With r²SCAN+rVV10, we obtain for Ta8Ni (110) (I4/mmm) (13.5 Å thick film) a work function of 4.99 eV.

With HSE12s, we obtain for CoPt (001) (P4/nmm) (14.4 Å thick film) a work function of 5.32 eV.

With HSE, we obtain for a (001) film of RhPt2Bi4 (about 12 Å thick (on the ordered crystal's own axes), with As for the outermost Bi) a work function of 4.94 eV.

With HSE, we obtain for Ti5Au2Al (100) (I4/mmm) (6.0 Å thick film) a work function of 4.09 eV.

Calculations on a (001) film of Se (about 11 Å thick) with rev-vdW-DF2 yield a work function of 5.02 eV.

Calculations on the (101) surface of MgHf2Ir3 (P4/mmm) (9.0 Å film) with WC yield a work function of 3.81 eV.

With r²SCAN, we obtain for a freestanding sheet of Nb2MoS6 a work function of 6.22 eV.

Calculations on a film, in (110) orientation, of LaCoPdP2 (~8 Å thick ({100} of the parent tetragonal lattice), outermost Co replaced by Ru) with optB88-vdW yield a work function of 3.93 eV.

With r²SCAN+rVV10, we obtain for Mn2FeSn (110) (F-43m) (6.3 Å thick film) a work function of 4.28 eV.

With HSE, we obtain for a film, in (0001) orientation, of HfTa2Nb2 (around 10 Å in thickness, indices relative to the ordered structure's axes, outermost Ta exchanged for Ti) (remark: doubtful) a work function of 3.80 eV.

With r²SCAN, we obtain for Ru3Ir2Ni (11-20) (P3m1) (4.0 Å thick film) a work function of 4.58 eV.

Calculations on the (001) surface of Pu (Fddd) (10.5 Å film) with r²SCAN+SOC yield a work function of 3.61 eV.

With GGA-PBEsol, we obtain for PtSnTe (100) (Pca2_1) (6.5 Å thick film) a work function of 4.36 eV.

With r²SCAN, we obtain for a film, in (110) orientation, of KNa2P (around 8 Å in thickness, indices relative to the ordered structure's axes, outermost Na exchanged for Ag) a work function of 3.23 eV.

Calculations on PtCu3 (100) (I4/mmm) (3.7 Å thick film) with rev-vdW-DF2 yield a work function of 5.25 eV.

With HSE, we obtain for Ru3Pt2Ni (010) (Cm) (4.1 Å thick film) (remark: doubtful) a work function of 4.62 eV.